DFT results

| formula | symmetry | case | method | remark | result |
|---|---|---|---|---|---|
| Cu1 O1 Se1 Y1 | #129 | Se on the O site, in the growth that favours it most | r2SCAN with HSE06 band edges | - | E_form at the VBM (q = 0) 3.57 eV; E_form at the VBM (q = -1) 6.13 eV; E_form at the VBM (q = -2) 8.50 eV |
| Ba1 Cu2 Ge1 Se4 | #152 | H interstitial, in the growth that favours it most | r2SCAN+rVV10 with HSE06 band edges | further charges may be stable | E_form at the VBM (q = +1) 1.09 eV; E_form at the VBM (q = 0) 1.77 eV; E_form at the VBM (q = -1) 2.39 eV |
| I1 La1 O9 V2 | #57 | H interstitial, in equilibrium with the phases into which the crystal would decompose | r2SCAN with HSE06 band edges | further charges may be stable | E_form at the VBM (q = +1) -1.30 eV; E_form at the VBM (q = 0) 1.20 eV |
| K3 Nb1 Se4 | #62 | Ti substituting for Nb, in the growth that favours it most | r2SCAN+rVV10 with HSE06 band edges | further charges may be stable | E_form at the VBM (q = +1) 0.61 eV; E_form at the VBM (q = 0) 0.34 eV; E_form at the VBM (q = -1) 1.31 eV |